Calculated properties

## Hf8C2N3 (C2/m), neutral C vacancy, 26-atom cell, from the pure elements
optPBE-vdW results
remark: doubtful: it includes the strain energy of another functional's geometry
formation energy: 1.82 eV

## Al3Fe2Si (Fd-3m, No. 227), point defect Au_Fe, 1 of 8 replaced
r2SCAN results
remark: doubtful: the cells may be in different spin or electronic states, so their differences needn't come from the stated change
substitution energy: 0.60 eV

## monoclinic O3W (P21/c, No. 14), point defect Pd_W (site 1 of 2), 1 of 8 replaced
vdW-DF2 results
remark: doubtful: the moment doesn't fit the electron count, so bands are partly filled on this k-mesh
net spin moment of the cell: 1.334 μB
largest spin moment on one atom: 0.128 μB

## Nb2WMo3 (Cmmm), (010) surface, 13.5 Å film
HSE06 results
calculated band gap: 0.00 eV